Simulation summary

[HSE06 on r2SCAN+rVV10 geometries] Ge-doped t-ZrO2 (P42/nmc, 9.38% Ge on cation sites), 0 GPa, Zr29Ge3O64 quasirandom supercell, single configuration (remark: the same calculation in r2SCAN+rVV10 missed its lab check; the polar phase is strongly distorted): energy referenced to the polar Pca21 structure = -29.7 meV per formula unit
[DFT (PBEsol)] monoclinic (P21/c) HfO2 with N on 3.12% of the anion sites and compensating vacancies on 1.56% of the O sites, stress-free, Hf32O61N2 cell (remark: not checked against measurements): energy referenced to the polar Pca21 structure = -67.3 meV per formula unit
[DFT (r2SCAN)] monoclinic (P21/c) ZrO2 with Si on 3.12% of the cation sites and uncompensated vacancies on 3.12% of the O sites, stress-free, one quasi-random Zr31SiO62 cell (remark: not checked against measurements): energy referenced to the polar Pca21 structure = -47.6 meV per formula unit
[DFT (r2SCAN)] antipolar o-HfO2 (Pbca) containing 12.5% La and 6.25% Ce on a cation basis plus compensating V_O on 3.12% of the O sublattice, 0 GPa, Hf26La4Ce2O62 quasirandom supercell, single configuration (remark: not checked against measurements; the polar phase is strongly distorted): energy referenced to the polar Pca21 structure = 7.4 meV per formula unit
[DFT (PBEsol)] monoclinic (P21/c) HfO2 in which Zr takes 75% of the metal sites by successively filling neighbouring metal planes normal to the a axis of the polar structure, Zr24Hf8O64 periodic cell, no epitaxial constraint, relaxed lattice (remark: not checked against measurements): energy referenced to the polar Pca21 structure = -54.5 meV per formula unit
[r2SCAN+rVV10] N-doped m-Hf0.5Zr0.5O2 (P21/c), 6.25% of anion sites substituted, with 3.12% compensating O vacancies, 0 GPa, Hf16Zr16O58N4 quasirandom supercell, single configuration (remark: not checked against measurements): energy referenced to the polar Pca21 structure = -40.5 meV per formula unit
[HSE06 on r2SCAN+rVV10 geometries] antipolar orthorhombic (Pbca) HfO2 with Nb on 6.25% of the cation sites and N on 3.12% of the anion sites, stress-free, one quasi-random Hf30Nb2O62N2 cell (remark: not checked against measurements): energy referenced to the polar Pca21 structure = -11.1 meV per formula unit
[DFT (PBEsol)] antipolar orthorhombic (Pbca) ZrO2 with Sc on 6.25% of the cation sites and Nb on 6.25% of the cation sites, stress-free, one quasi-random Zr28Sc2Nb2O64 cell (remark: not checked against measurements): energy referenced to the polar Pca21 structure = -9.2 meV per formula unit
[DFT-LDA] antipolar orthorhombic (Pbca) ZrO2 with Co on 9.38% of the cation sites and compensating vacancies on 4.69% of the O sites, stress-free, one quasi-random Zr29Co3O61 cell (remark: not checked against measurements; a structure wasn't relaxed in its final electronic state): energy referenced to the polar Pca21 structure = -26.8 meV per formula unit
[r2SCAN+rVV10] antipolar orthorhombic (Pbca) HfO2 with Gd on 3.12% of the cation sites and F on 1.56% of the anion sites, stress-free, one quasi-random Hf31GdO63F cell (remark: not checked against measurements): energy referenced to the polar Pca21 structure = -18.1 meV per formula unit
[DFT (r2SCAN)] antipolar orthorhombic (Pbca) Hf0.5Zr0.5O2 with La on 6.25% of the cation sites, Ga on 6.25% of the cation sites and compensating vacancies on 3.12% of the O sites, stress-free, one quasi-random Hf14Zr14La2Ga2O62 cell (remark: not checked against measurements): energy referenced to the polar Pca21 structure = -1.1 meV per formula unit
[r2SCAN+rVV10] monoclinic P21/c ZrO2 doped with 18.8% Ti on the cation sites, 0 GPa, Zr26Ti6O64 quasirandom supercell, single configuration (remark: not checked against measurements): energy referenced to the polar Pca21 structure = -45.5 meV per formula unit
[r2SCAN+rVV10] antipolar o-ZrO2 (Pbca) containing 3.12% Al and 3.12% Sc on a cation basis plus compensating V_O on 1.56% of the O sublattice, 0 GPa, Zr30AlScO63 quasirandom supercell, single configuration (remark: not checked against measurements): energy referenced to the polar Pca21 structure = -8.4 meV per formula unit
[DFT-LDA] antipolar o-ZrO2 (Pbca) with 3.12% of cation sites occupied by Gd and 3.12% by Ta, 0 GPa, Zr30GdTaO64 quasirandom supercell, single configuration (remark: not checked against measurements): energy referenced to the polar Pca21 structure = -14.1 meV per formula unit
[DFT (r2SCAN)] antipolar Pbca-HfO2 with 9.38% of the host cations replaced by nickel and 4.69% of the oxygen sites left vacant to compensate, 0 GPa, Hf29Ni3O61 quasirandom supercell, single configuration (remark: not checked against measurements; an electronic state is unsure): energy referenced to the polar Pca21 structure = -9.0 meV per formula unit
[r2SCAN+rVV10] ZrO2 in the tetragonal P42/nmc structure with Al replacing 18.8% of the cations, charge-balanced by vacancies on 4.69% of the O sites, 0 GPa, Zr26Al6O61 quasirandom supercell, single configuration (remark: this method missed its lab check; the polar phase is strongly distorted; the tetragonal cell is distorted, and is tetragonal only on average): energy referenced to the polar Pca21 structure = -86.1 meV per formula unit
[DFT (r2SCAN)] tetragonal (P42/nmc) Hf0.5Zr0.5O2 with Gd on 12.5% of the cation sites, Ti on 6.25% of the cation sites and compensating vacancies on 3.12% of the O sites, stress-free, one quasi-random Hf13Zr13Gd4Ti2O62 cell (remark: the same calculation in r2SCAN+rVV10 missed its lab check; the polar phase is strongly distorted; the tetragonal cell is distorted, and is tetragonal only on average): energy referenced to the polar Pca21 structure = -20.5 meV per formula unit
[HSE06 on r2SCAN+rVV10 geometries] tetragonal Hf0.5Zr0.5O2 in P42/nmc with V at 12.5% of the cation sites and cation vacancies at 3.12% of the cation sites for charge neutrality, 0 GPa, Zr14Hf13V4O64 quasirandom supercell, single configuration (remark: the same calculation in r2SCAN+rVV10 missed its lab check; the tetragonal cell is distorted, and is tetragonal only on average): energy referenced to the polar Pca21 structure = -32.0 meV per formula unit
[HSE06 on r2SCAN+rVV10 geometries] Ge-doped m-ZrO2 (space group P21/c), 6.25 cat.% Ge, with uncompensated O vacancies at 1.56% of O sites, 0 GPa, Zr30Ge2O63 quasirandom supercell, single configuration (remark: not checked against measurements): energy referenced to the polar Pca21 structure = -56.6 meV per formula unit
[DFT-LDA] ZrO2 in the tetragonal P42/nmc structure with Be replacing 3.12% of the cations, charge-balanced by vacancies on 1.56% of the O sites, 0 GPa, Zr31BeO63 quasirandom supercell, single configuration (remark: the same calculation in r2SCAN+rVV10 missed its lab check): energy referenced to the polar Pca21 structure = -24.5 meV per formula unit
[DFT (r2SCAN)] monoclinic P21/c Hf0.5Zr0.5O2 with uncompensated V_O on 3.12% of the O sites, 0 GPa, Hf16Zr16O62 quasirandom supercell, single configuration (remark: not checked against measurements): energy referenced to the polar Pca21 structure = -44.8 meV per formula unit
[DFT (PBEsol)] Ti-doped orthorhombic Pbcn Hf0.5Zr0.5O2 with 12.5% of cation sites doped, 0 GPa, Hf14Zr14Ti4O64 quasirandom supercell, single configuration (remark: not checked against measurements): energy referenced to the polar Pca21 structure = 44.0 meV per formula unit
[DFT (r2SCAN)] HfO2 in the tetragonal P42/nmc structure with Sm replacing 18.8% of the cations, charge-balanced by vacancies on 4.69% of the O sites, 0 GPa, Hf26Sm6O61 quasirandom supercell, single configuration (remark: the same calculation in r2SCAN+rVV10 missed its lab check; the polar phase is strongly distorted; the tetragonal cell is distorted, and is tetragonal only on average; nearer to cubic than to tetragonal): energy referenced to the polar Pca21 structure = -66.0 meV per formula unit
[HSE06 on r2SCAN+rVV10 geometries] antipolar o-Hf0.5Zr0.5O2 (Pbca) with 12.5% of cation sites occupied by In and 12.5% by Nb, 0 GPa, Hf12Zr12In4Nb4O64 quasirandom supercell, single configuration (remark: not checked against measurements): energy referenced to the polar Pca21 structure = -5.3 meV per formula unit
[DFT-LDA] tetragonal P42/nmc HfO2 with In and Ta substituting 3.12% and 3.12% of the cations, respectively, 0 GPa, Hf30InTaO64 quasirandom supercell, single configuration (remark: the same calculation in r2SCAN+rVV10 missed its lab check): energy referenced to the polar Pca21 structure = 67.6 meV per formula unit
[DFT (PBEsol)] tetragonal (P42/nmc) Hf0.5Zr0.5O2 with Al on 3.12% of the cation sites and Ta on 3.12% of the cation sites, stress-free, one quasi-random Hf15Zr15AlTaO64 cell (remark: the same calculation in r2SCAN+rVV10 missed its lab check): energy referenced to the polar Pca21 structure = 34.8 meV per formula unit
[r2SCAN+rVV10] non-polar orthorhombic (Pbcn) Hf0.5Zr0.5O2 with La on 12.5% of the cation sites and F on 6.25% of the anion sites, stress-free, one quasi-random Hf14Zr14La4O60F4 cell (remark: not checked against measurements): energy referenced to the polar Pca21 structure = 51.4 meV per formula unit
[r2SCAN+rVV10] Hf0.5Zr0.5O2:Y (12.5 cat%) in the monoclinic P21/c phase with compensating V_O on 3.12% of sites, 0 GPa, Hf14Zr14Y4O62 quasirandom supercell, single configuration (remark: not checked against measurements): energy referenced to the polar Pca21 structure = -14.2 meV per formula unit
[DFT (r2SCAN)] HfO2 in the tetragonal P42/nmc structure with In replacing 12.5% of the cations, charge-balanced by vacancies on 3.12% of the O sites, 0 GPa, Hf28In4O62 quasirandom supercell, single configuration (remark: the same calculation in r2SCAN+rVV10 missed its lab check; the tetragonal cell is distorted, and is tetragonal only on average): energy referenced to the polar Pca21 structure = 13.1 meV per formula unit
[DFT (PBEsol)] antipolar Pbca-Hf0.5Zr0.5O2 with 18.8% of the host cations replaced by bismuth and 4.69% of the oxygen sites left vacant to compensate, 0 GPa, Hf13Zr13Bi6O61 quasirandom supercell, single configuration (remark: not checked against measurements): energy referenced to the polar Pca21 structure = 8.0 meV per formula unit
[r2SCAN+rVV10] (Gd, Nb) co-doped monoclinic HfO2 (P21/c) with 6.25% Gd and 6.25% Nb on the cation sites, 0 GPa, Hf28Gd2Nb2O64 quasirandom supercell, single configuration (remark: not checked against measurements): energy referenced to the polar Pca21 structure = -33.0 meV per formula unit
[r2SCAN+rVV10] Pbcn-HfO2 containing 12.5 at.% V (cation basis) and 6.25 at.% N (anion basis), 0 GPa, Hf28V4O60N4 quasirandom supercell, single configuration (remark: not checked against measurements): energy referenced to the polar Pca21 structure = 21.9 meV per formula unit